Calculated properties

## monoclinic Hf2O12Si2SnZr (space group No. 5)
DFT-PBEsol results
remark: doubtful
directionally averaged hole effective mass (harmonic mean): 3.073 m_e

## umangite (Cu3Se2), (1 0 0) facet, 9.6 Å thick layer
DFT-PBE results
electron work function: 5.47 eV

## Sr2ZrTiO6 (space group P4/m)
DFT-PBEsol results
remark: doubtful: the cell and its end members may not have kept one structure
mixing enthalpy with respect to P4/mbm SrTiO3 and P4/mbm SrZrO3: 23.39 meV per atom

## beta-AuTi3, hafnium replacing titanium (Hf_Ti), Hf doping level: 16.7%
WC results
DOS within ~0.4 eV of E_F: 1.108 states/eV per atom

## C14 Cr2Hf (10-10) surface, 8.6 Å thick layer
MACE-MPA-0 (machine-learned potential) results
E_surf: 2.23 J m⁻²

## monoclinic Ge5MoSiW2 (space group No. 5)
DFT-PBEsol results
atomic volume: 14.7 Å3/atom

## monoclinic Cd3SSeTe (space group No. 8)
DFT-PBE results
calculated E_g^dir: 0.423 eV

## cubic trivanadium silicide, arsenic replacing silicon (As_Si), As doping level: 12.5%
DFT-PBE results
cell parameter a: 4.707 angstrom
average distance from the dopant site to its 12 nearest neighbors: 2.656 angstrom
relative change in volume per atom: 0.276 %

## monoclinic ordered PtGe0.5Si0.5 (0 1 0) surface (space group No. 11), 7.3 Å thick layer
DFT-PBE results
electron work function: 4.69 eV

## Zr2GeSiO8 (space group I-4)
DFT-PBE results
directionally averaged hole effective mass (harmonic mean): 1.586 m_e

## orthorhombic ordered In0.75Ga0.25P0.25As0.75 (space group No. 25)
DFT-PBEsol results
cell parameter a: 4.186 angstrom
unit-cell parameter b: 8.396 angstrom
unit-cell parameter c: 5.933 angstrom

## monoclinic ordered InTe0.5Se0.5 (space group No. 8), 2D slab, number of layers: 2
DFT (LDA) results
E_vac − E_VBM: 5.30 eV